InGaZnO4 with an amorphous structure, In atom (bonded to 6 O; to 5 O without the defect; 3.70 Å from the defect) at an O vacancy holding one H (charge -1; as H on metal; the missing O was bonded to 1 In, 2 Ga and 1 Zn; nearest metals Ga at 1.8 Å, Ga at 2.1 Å, In at 2.3 Å, Zn at 2.4 Å and In at 3.7 Å); r2SCAN meta-GGA (remark: not checked against measurements; a learned potential made the glass; metals trap two of the electrons, and in HSE06 such forms are almost never as stable as charge +1; without the cell's charged background, about 0.2 eV higher per unit of positive charge; with the core hole its sign may differ); initial-state In 1s core-level shift (CLS) from the mean In binding energy in the defect-free film -0.48 eV; ΔEB(In 1s, initial state) with respect to the same site in the defect-free cell -0.33 eV